Simulation summary

* the aqueous cleavage of the Si-C bond of Si(OH)2F-CH2SiH3 (a cluster model of SiC or SiCO) by NH2O⁻, 3 further explicit waters, etchant at 1 mol/L, associative path: LC-ωPBE-D3(BJ)/SMD//B3LYP-D4 (remark: this method missed its lab check) G(product complex) − G(separated reactants) at 25 °C -95.9 kJ/mol
* Cl⁻-mediated splitting of In(OH)₂(H₂O)-OIn(OH)₂(H₂O) (In₂O₃ model cluster) at its In–O bond under aqueous conditions, 1 M etchant, 3 more waters treated explicitly, bond from the metal to the incoming group forms first: PBE0-D3(BJ)/SMD//B3LYP-D4 (remark: this method missed its lab check; a structure keeps a stray imaginary mode; includes the metal's uptake of water; the metal may hold too few waters; forms with a further bridge, which can be much lower, were left out) G(product complex) − G(separated reactants) at 25 °C -20.9 kJ/mol
* α-cristobalite SiO2(101) with 4.9 single silanols per nm², band of the Si-O stretch of OH bonded to Si (mixed with the motion of the slab's own bonds; the higher in wavenumber of 2 such; 2 modes per cell) at the reacting site after the step O-SiMe3* + HfCl4 → O-HfCl3* + SiMe3Cl (earlier: SiMe3(NMe2) binds at O-H and loses NMe2 as HNMe2), 1.6 nm² cell: PBEsol (remark: such values missed their lab check in r2SCAN+rVV10; the product may have lower forms) intensity-weighted average harmonic wavenumber 969 cm⁻¹
* C1 Mo2 (#60), K impurity, chemical potentials bounded by the elemental phases or spontaneous vacancy formation, competing compounds not considered: RPBE on r2SCAN geometries (remark: the same calculation in r2SCAN missed its lab check) activation energy for Mo-vacancy-mediated diffusion at equilibrium under Mo-rich conditions, referenced to the most stable site 4.54 eV, Q (V_Mo mechanism, equilibrium, C-rich, from the most stable site) 4.26 eV